| Compound | Symmetry | System | Theory | Result |
|---|---|---|---|---|
| AgSeO3 | P21/m | +4.5% biaxial strain in the (001) plane, other dimensions held | PBEsol | energy difference ΔE with respect to the unstrained lattice 22.59 meV per atom; ⟨σ_∥⟩ (tension positive) 5.636 GPa |
| Ta3NbCo4Ge4 | P-43m | ε_[110] = +0.5%, uniaxial | r2SCAN+rVV10 | energy difference ΔE with respect to the unstrained lattice 0.344 meV per atom; uniaxial stress (tension positive) 1.463 GPa |